Computed values

[r2SCAN+rVV10] potassium tin selenide K2Sn2Se5 (space group C2/c, #15) (remark: without LO-TO splitting): highest phonon wavenumber at q = 0 (without LO–TO splitting) = 247 1/cm
[r²SCAN] GaPSeS3 (space group P1) (remark: signs depend on the cell's orientation): nonlinear optical coefficient d22 = -3.07 pm/V, nonlinear optical coefficient d16 = -1.91 pm/V, nonlinear optical coefficient d12 = 1.06 pm/V, nonlinear optical coefficient d33 = 0.31 pm/V
[r2SCAN+rVV10] Cu2CdGeTe3S (space group Cm), at 300 K: a-axis lattice thermal conductivity = 4.3 W m⁻¹ K⁻¹, phonon thermal conductivity along b = 4.0 W m⁻¹ K⁻¹, lattice thermal conductivity κl in the c direction = 3.8 W m⁻¹ K⁻¹
[r2SCAN+rVV10] W3MoSe4S4 (space group P-6m2, #187), temperature: 600 K: phonon thermal conductivity in the a direction inside one 100 nm grain = 23 W m⁻¹ K⁻¹, κL along b in a single 100 nm grain = 23 W m⁻¹ K⁻¹, phonon thermal conductivity in the c direction inside one 100 nm grain = 0.27 W m⁻¹ K⁻¹